Computed values

C dangling bond (backed by three Si, a C adatom over a second-layer C) near the interface of nitrided SiO2 on the polar faces of 4H-SiC, 0.5 Å into the amorphous SiO2 from interface 1, the Si face, (0001), of 4H-SiC against nitrided SiO2, total charge 0, reaction: C• + H2 → C-H + H by LC-ωPBE + transition-state theory with a kT/h prefactor (remark: one path at one site in one model; the same calculation in HSE06 missed its lab check) -> log10 of the zero-point-corrected forward rate per second (at 125 °C) 8.3, log10 of the zero-point-corrected forward rate per second (at 400 °C) 10.4, log10 of the zero-point-corrected reverse rate per second (at 125 °C) 5.8, log10 of the zero-point-corrected reverse rate per second (at 400 °C) 8.9
V_O in amorphous In-Ga-Zn-O (In:Ga:Zn = 1:1:4 at. ratio), number of atoms: 156, sample index: 2 by DD-PBE0 + transition-state theory with r²SCAN prefactors (remark: a learned potential made the glass; not checked against measurements; corrected for the glass's own relaxation) -> activation energy of the defect's diffusivity (charge +2, 100 to 400 °C) 1.57 eV, log10 of the diffusivity's Arrhenius prefactor in cm²/s (charge +2, 100 to 400 °C) 0.8
gaseous SiCl2(CH3)2 by PBE0-D3(BJ) -> C-H distance 1.09 Å, Si-C distance 1.85 Å, Si-Cl distance 2.06 Å
gaseous InMe(iPr), name: isopropyl(methyl)indium by ωB97M-V//ωB97X-D3(BJ) (remark: not checked against measurements) -> vertical ionization energy 6.64 eV, adiabatic ionization energy 5.70 eV, vertical electron affinity 0.89 eV, adiabatic electron affinity 1.28 eV, anion vertical detachment energy 1.48 eV